DFT results

crystal	space group	case	functional	remark	result
W5Ag2	C2/m	(110) surface, 4.4 Å film	r²SCAN	-	electronic DOS in a window of about ±0.2 eV centered on the Fermi energy 0.875 states/eV per atom
Ag (silver)	-	-	r²SCAN	-	electronic DOS in a window of about ±0.2 eV centered on the Fermi energy 0.257 states/eV per atom; average band velocity magnitude at EF 14.73 10⁵ m/s
ordered Sn₀.₂₅Si₀.₂₅Ge₀.₅	P3̄m1	-	PBEsol	-	electronic DOS in a window of about ±0.2 eV centered on the Fermi energy 0.052 states/eV per atom
PtPdZn₄	C2/m	(110) slab, 13.4 Å thick	r2SCAN+SOC	-	electronic DOS in a window of about ±0.2 eV centered on the Fermi energy 0.315 states/eV per atom
MgYRh4Sb2	R-3m	(11-20) surface, 11.1 Å film	SOGGA	-	electronic DOS in a window of about ±0.2 eV centered on the Fermi energy 0.601 states/eV per atom
Y6Al2C	Fm-3m	-	LDA	-	electronic DOS in a window of about ±0.2 eV centered on the Fermi energy 0.669 states/eV per atom
RhZn2Al6	P-62m	-	r²SCAN	-	electronic DOS in a window of about ±0.2 eV centered on the Fermi energy 0.298 states/eV per atom
ScNiAl₂	Cmcm	(001) slab, 10.0 Å thick	r²SCAN	-	electronic DOS in a window of about ±0.2 eV centered on the Fermi energy 0.561 states/eV per atom
Fe₄Pt₃Pd₂	C2/m	-	vdW-DF-cx	-	electronic DOS in a window of about ±0.2 eV centered on the Fermi energy 0.828 states/eV per atom; spin polarisation near the Fermi level -59.28 %; largest atomic spin magnetic moment 2.970 Bohr magnetons
Sc2PTe2	R-3m	sheet, 2 layers	r2SCAN-L	-	electronic DOS in a window of about ±0.2 eV centered on the Fermi energy 0.501 states/eV per atom
Ta2W	P-3m1	-	HISS	-	electronic DOS in a window of about ±0.2 eV centered on the Fermi energy 0.690 states/eV per atom; average band velocity magnitude at EF 5.123 10⁵ m/s
Sc5SiTe4	I4/m	(100) surface, 13.6 Å film	HSE06	-	electronic DOS in a window of about ±0.2 eV centered on the Fermi energy 0.501 states/eV per atom
TaNb₅Ru₆	Immm	(001) slab, 12.6 Å thick	r²SCAN	-	electronic DOS in a window of about ±0.2 eV centered on the Fermi energy 0.827 states/eV per atom
Y₅GeTe₄	I4/m	(001) slab, 6.0 Å thick	HSE06	-	electronic DOS in a window of about ±0.2 eV centered on the Fermi energy 0.432 states/eV per atom
Co5Pt6Cu	-	(010) film, about 11 Å thick ({110} on the underlying tetragonal axes)	PBEsol	-	electronic DOS in a window of about ±0.2 eV centered on the Fermi energy 1.173 states/eV per atom; spin polarisation near the Fermi level -64.23 %; largest atomic spin magnetic moment 2.063 Bohr magnetons
YRhAu2	I-4m2	(100) surface, 12.5 Å film	TM	-	electronic DOS in a window of about ±0.2 eV centered on the Fermi energy 0.434 states/eV per atom
Sc₄Au₃Ge	R3̄m	(101̄0) slab, 4.1 Å thick	HSE06	-	electronic DOS in a window of about ±0.2 eV centered on the Fermi energy 0.564 states/eV per atom
NiCu₈	I4/mmm	(001) slab, 5.3 Å thick	AM05	doubtful	electronic DOS in a window of about ±0.2 eV centered on the Fermi energy 0.418 states/eV per atom
MgIr₂Sn₂	-	slab model of the (101̄0) surface, slab thickness of about 12 Å, indexed in the ordered cell, Ir atoms nearest the surface replaced with Pt	r²SCAN	-	electronic DOS in a window of about ±0.2 eV centered on the Fermi energy 0.389 states/eV per atom
Mg₂Pd₃Zn₄	C2/m	(001) slab, 15.0 Å thick	r²SCAN	-	electronic DOS in a window of about ±0.2 eV centered on the Fermi energy 0.310 states/eV per atom
PdAu₄Ag₃	I4/mmm	(100) slab, 10.1 Å thick	HSE06	-	electronic DOS in a window of about ±0.2 eV centered on the Fermi energy 0.196 states/eV per atom
IrRhZnSi	F4̄3m	(110) slab, 10.4 Å thick	optB86b-vdW	-	electronic DOS in a window of about ±0.2 eV centered on the Fermi energy 0.387 states/eV per atom
full-Heusler TiCo₂Si	-	(110) slab, 6.0 Å thick	PBEsol	-	electronic DOS in a window of about ±0.2 eV centered on the Fermi energy 0.740 states/eV per atom; spin polarisation near the Fermi level -2.82 %; largest atomic spin magnetic moment 0.213 Bohr magnetons
TiAuAl	I4mm	(110) slab, 6.2 Å thick	rVV10+SOC	-	electronic DOS in a window of about ±0.2 eV centered on the Fermi energy 0.947 states/eV per atom